| compound | symmetry | method | cell volume per atom [Å³/atom] |
|---|---|---|---|
| Pb2ZnSnSe4 | P2/m | HISS | 26 |